Calculated properties

r²SCAN gives Zr54Cu (space group C2/m, #12) (NSP calculation) an E_form of 0.05 eV atom⁻¹.
r2SCANh predicts that CaSnO3 (space group Pnma) has an E_form of -2.50 eV atom⁻¹.
r2SCANh predicts that Sn7VO16 (space group R-3, #148) has an E_form of -1.84 eV atom⁻¹.
r2SCAN+rVV10 gives ZrAu (space group P4/mmm) an E_form of -0.52 eV atom⁻¹.